Computed values

[r2SCAN] KRb2Ag3O6 (P2/m): directionally averaged hole effective mass (harmonic mean) = 1.691 m₀, Voigt–Reuss–Hill shear modulus = 23.37 GPa, Young's modulus (Voigt–Reuss–Hill average) = 60.92 GPa, alloy formation enthalpy from the Pmmm parent compounds RbAgO2 and KAgO2 = 2.500 meV per atom, Poisson's ratio (Voigt–Reuss–Hill average) = 0.303, longitudinal sound speed in the polycrystalline material = 3.995 km/s
[HSE06] In3Al2GaAs3Sb3 (P31m): directionally averaged hole effective mass (harmonic mean) = 0.143 m₀, alloy formation enthalpy from the P3m1 parent compounds InGaAsSb and InAlAsSb = 0.801 meV per atom
[r2SCAN] LiNbFeSn (F-43m): directionally averaged hole effective mass (harmonic mean) = 0.854 m₀
[PBEsol] Be8SeO7 (P3m1): directionally averaged hole effective mass (harmonic mean) = 0.762 m₀, Voigt–Reuss–Hill shear modulus = 114.1 GPa, Young's modulus (Voigt–Reuss–Hill average) = 282.4 GPa, max. Γ phonon freq. (computed cell) = 902.0 cm-1, median optical excitation energy = 10.60 eV, alloy formation enthalpy from the P63mc parent compounds BeO and BeSe = 235.0 meV per atom
[r2SCAN+rVV10] W2S3Se (Cm), sheet, 2 layers: directionally averaged hole effective mass (harmonic mean) = 1.119 m₀
[optB86b-vdW] ordered Bi2Te0.5Se2.5 (Cm) (remark: doubtful: the gap is so narrow that the bands may be inverted): directionally averaged hole effective mass (harmonic mean) = 0.225 m₀
[r2SCAN] Zn2BiSbN4 (Pmn2_1): directionally averaged hole effective mass (harmonic mean) = 0.954 m₀
[PBEsol] Li2SeO4 (P4_122) (remark: doubtful): directionally averaged hole effective mass (harmonic mean) = 2.919 m₀
[LDA] BiSbTe3 (Pmn21), sheet, 2 layers (remark: doubtful): directionally averaged hole effective mass (harmonic mean) = 0.491 m₀
[PBEsol+D3] Al3AsSb2 (I-4m2): directionally averaged hole effective mass (harmonic mean) = 0.185 m₀
[r2SCAN] PbSnSTe (P2_1/m): directionally averaged hole effective mass (harmonic mean) = 0.125 m₀
[PBEsol] Rb2K2ZnP2 (R3m): directionally averaged hole effective mass (harmonic mean) = 2.130 m₀, Voigt–Reuss–Hill shear modulus = 7.95 GPa, Young's modulus (Voigt–Reuss–Hill average) = 20.67 GPa, max. Γ phonon freq. (computed cell) = 410.4 cm-1, alloy formation enthalpy from the R-3m parent compounds K4ZnP2 and Rb4ZnP2 = 5.434 meV per atom, Poisson's ratio (Voigt–Reuss–Hill average) = 0.300
[GLLB-SC] TiP2S6 (R3): directionally averaged hole effective mass (harmonic mean) = 1.425 m₀
[WC] Zn2GeTe4 (I-42m): directionally averaged hole effective mass (harmonic mean) = 0.332 m₀
[LDA] ordered ReS1.5Se0.5 (P-1), freestanding sheet, 2 monolayers: directionally averaged hole effective mass (harmonic mean) = 1.603 m₀
[vdW-DF-cx] ordered Cs2AuCuTe0.5SeS0.5 (P1) (remark: doubtful): directionally averaged hole effective mass (harmonic mean) = 0.482 m₀
[MS0] ordered Hf0.75Ti0.25Se2 (P1): directionally averaged hole effective mass (harmonic mean) = 0.289 m₀
[LMBJ] Ga2NP (P1): directionally averaged hole effective mass (harmonic mean) = 0.506 m₀
[r2SCAN] ordered Cd0.5Hg0.5Te0.125S0.875 (P1): directionally averaged hole effective mass (harmonic mean) = 0.188 m₀, alloy formation enthalpy from the I-42d parent compounds CdHgS2 and CdHgTe2 = 14.35 meV per atom
[TASK] ordered In0.5Ga1.5S3 (P1): directionally averaged hole effective mass (harmonic mean) = 1.137 m₀
[mBEEF] ZnTaNbN4 (Imma): directionally averaged hole effective mass (harmonic mean) = 0.282 m₀
[TASK] scheelite-type CaMoO4: directionally averaged hole effective mass (harmonic mean) = 1.967 m₀
[r2SCAN] CsHg2TlSe4 (I222) (remark: doubtful): directionally averaged hole effective mass (harmonic mean) = 1.426 m₀
[LDA] Sb6S4Te5 (Cm), freestanding sheet, 1-layer-thick film: directionally averaged hole effective mass (harmonic mean) = 0.515 m₀
[r2SCAN] Ba2HfZr2O8 (C2/m) (remark: doubtful): directionally averaged hole effective mass (harmonic mean) = 2.675 m₀
[r2SCAN+D3(BJ)] Al3InBr12 (C2): directionally averaged hole effective mass (harmonic mean) = 1.390 m₀, alloy formation enthalpy from the C2/m parent compounds InBr3 and AlBr3 = 5.830 meV per atom
[PBEsol] Sr2CaAsPO8 (R3m): directionally averaged hole effective mass (harmonic mean) = 2.509 m₀, max. Γ phonon freq. (computed cell) = 1039 cm-1
[r2SCAN] SrNb2O6 (C2/m) (remark: doubtful): directionally averaged hole effective mass (harmonic mean) = 1.357 m₀
[r2SCAN] YNbO4 (P2/c): directionally averaged hole effective mass (harmonic mean) = 1.776 m₀
[r2SCAN] Sn3PbO8 (Pm): directionally averaged hole effective mass (harmonic mean) = 1.955 m₀, alloy formation enthalpy from the Pnma parent compounds PbO2 and SnO2 = 11.62 meV per atom
[PBEsol] tetragonal Ru2Si3: directionally averaged hole effective mass (harmonic mean) = 0.379 m₀; vs experiment: Ru2Si3 (orthorhombic, Pbcn): hole mass 7.5 m_e (derived from temperature dependence of transport, Hall mobility and Seebeck)
[r2SCAN+rVV10] Fr2Ni3Te4 (Fmmm): directionally averaged hole effective mass (harmonic mean) = 0.811 m₀